- C$_{2}$SiW in P3m1: PBEsol density of states within about 0.2 eV of the Fermi level 0.266 states/eV per atom, mean Fermi velocity 4.627 10⁵ m/s, shear modulus (Hill average) 110.9 GPa, Young's modulus (Hill average) 287.4 GPa, elastic constant C11 412.7 GPa, elastic constant C12 137.5 GPa